Q: What does r2SCAN give for Li5TiN3 (C2/m)?
A: The theoretical density is 2.41 g cm⁻³ and the E_coh is 3.95 eV/atom.
Experiment gives Li5TiN3 (cubic, Ia-3) a density of 2.42 g/cm³ (X-ray).

Q: What does r²SCAN+rVV10 give for GdBrCl₂ (#12)?
A: The theoretical density is 3.96 g cm⁻³, the formation energy with respect to competing phases is 52 meV atom⁻¹ and the E_coh is 4.55 eV/atom.

Task: estimate the RPBE result for the (100) surface of Mn3TlC (Pm-3m).
Answer: RPBE-calculated hydrogen adsorption energy ΔE_H* -0.18 eV, ΔE_ads(CH₃) at the RPBE level 1.00 eV and RPBE adsorption energy of H relative to that of CH₃ -1.18 eV

Q: What does r²SCAN+rVV10 give for Ni3Ga7 (Im-3m)?
A: The net magnetization is 0.0 μ_B/atom.